{"formula": "CsRbNaYCl6", "sg": "F-43m", "case": "-2.4% biaxial strain in the (001) plane", "xc": "LDA", "electron effective mass [m_e]": 1.24}
{"formula": "Ne", "sg": "Im-3m", "case": "at 2 GPa", "xc": "r2SCAN+D3(BJ)", "electron effective mass [m_e]": 0.72, "lab value": "Ne (solid, Fm-3m) at ambient pressure: electron mass 0.5 m_e (from Wannier series of Xe impurity, impurity exciton spectra)"}
{"formula": "AgAl2AsSe2", "sg": "I-4m2, no. 119", "xc": "HSE06", "electron effective mass [m_e]": 0.19}
{"formula": "C12H8AgN5O3", "sg": "C2, no. 5", "case": "under 3 GPa", "xc": "r2SCAN+rVV10", "electron effective mass [m_e]": 1.80}
{"formula": "1T-tin diselenide", "sg": "P-3m1, no. 164", "xc": "MS-PBEl", "electron effective mass [m_e]": 0.38, "lab value": "electron mass 2.9 m_e (trigonal, density-of-states)"}
{"formula": "C24H15F6O8NS8", "sg": "P-1", "xc": "r2SCAN+D3(BJ)", "electron effective mass [m_e]": 3.72}
{"formula": "B2Al4As5P", "sg": "P3m1", "xc": "r²SCAN", "electron effective mass [m_e]": 0.13}
{"formula": "Al3GaSe6", "sg": "Cm, no. 8", "xc": "HSE06", "remark": "doubtful", "electron effective mass [m_e]": 0.40}
{"formula": "Cd3Be2Te5", "sg": "R3m, no. 160", "xc": "PBEsol", "electron effective mass [m_e]": 0.11}
{"formula": "silicon carbide (SiC)", "sg": "P3m1, no. 156", "case": "+2% (11-20) biaxial strain", "xc": "revTPSS", "electron effective mass [m_e]": 0.34, "lab value": "unstrained SiC (α, P63mc): electron mass 0.6 m_e (averaged effective mass)"}
{"formula": "B6As5Sb", "sg": "Pm", "xc": "r²SCAN", "remark": "doubtful", "electron effective mass [m_e]": 0.29}
{"formula": "K2PdSe2", "sg": "Cmc2_1, no. 36", "case": "fixed K2PdS2 cell", "xc": "PBEsol", "electron effective mass [m_e]": 0.62}
{"formula": "MgCd4Zn3S8", "sg": "P3m1, no. 156", "xc": "GAM", "electron effective mass [m_e]": 0.21}
{"formula": "H4MnNBr3", "sg": "P6_3, no. 173", "xc": "PBEsol", "remark": "not the ground state; doubtful", "electron effective mass [m_e]": 1.82}
{"formula": "PbB2ZrO6", "sg": "R-3, no. 148", "xc": "r²SCAN", "remark": "doubtful", "electron effective mass [m_e]": 0.80}
{"formula": "C4H5Cl3O3", "sg": "P-1, no. 2", "case": "under 6 GPa", "xc": "rVV10", "electron effective mass [m_e]": 2.01}